Simulation summary

DFT-PBE run on PdPtSe2S2, 2D sheet, +1% uniaxial strain along the shortest lattice vector finished: in-plane transverse strain = -0.042 %
DFT-PBE run on InSc2B2N5 [R-3m] finished: me* = 0.36 m0
WC+SOC run on tetragonal zinc fluoride finished: calculated energy band gap = 3.48 eV [experimental value: band gap = 7.0 eV]
DFT-PBE run on TeMoO6 [Pmm2], at a pressure of 6 GPa (remark: doubtful) finished: average DOS within approximately ±0.2 eV of the Fermi level = 0.058 states/eV per atom
DFT-HSE06 run on Al2GaScN4 [Pm] finished: calculated energy band gap = 4.36 eV
DFT (LDA) run on Zr2Hf3N5 [R-3m], uniaxial strain ε = +3% along [010] finished: average DOS within approximately ±0.2 eV of the Fermi level = 0.294 states/eV per atom, elastic strain energy = 12.32 meV per atom, stress along the uniaxial loading direction (positive for tension) = 11.33 GPa
DFT-PBE run on Pt (platinum) [Fm-3m] finished: average DOS within approximately ±0.2 eV of the Fermi level = 1.880 states/eV per atom, avg. Fermi velocity vF = 4.053 10⁵ m/s, Voigt–Reuss–Hill shear modulus = 55.77 GPa, Young's modulus (Voigt–Reuss–Hill average) = 155.7 GPa, c11 = 308.6 GPa, c12 = 220.9 GPa [experimental value: shear modulus = 61 GPa (fcc, commercial purity), Young's modulus = 167 GPa (thin rod), C11 = 346.7 GPa (fcc, 298 K), C12 = 251 GPa (fcc)]
DFT-PBE run on P2Pb2O7 [Fd-3m] (remark: doubtful) finished: average DOS within approximately ±0.4 eV of the Fermi level = 0.299 states/eV per atom